Calculated properties

Crystal  Symmetry  Functional  V/N [Å^3/atom]
orthorhombic ScSbTe₃  Pnma  PET-OMat-S (machine-learned potential)  33.7